First-principles data

Q: What does PBEsol give for AlY2Zn (Fm-3m)?
A: The electrons' mean free path at 300 K is 6.381 nm.

Q: What does PBEsol give for AlC4MoTi6 (P-6m2)?
A: The formation energy is -0.7 eV per atom.

Q: What does PBEsol give for C4GeSi3Sn2 (P3m1) (uniaxial [11-20] strain of +1%)?
A: The volume is 14 Å³ per atom.

Q: What does r2SCAN give for BiGeO5Sb (Cm) (uniaxial [001] strain of +0.8%)?
A: The energy relative to the unstrained cell is 0.361 meV/atom and the uniaxial stress, positive in tension is 0.931 GPa.